Calculated properties

Si<sub>3</sub>CGe<sub>2</sub> [I-4m2] was studied in HSEsol, where its computed VBM–CBM gap equals 0.00 eV.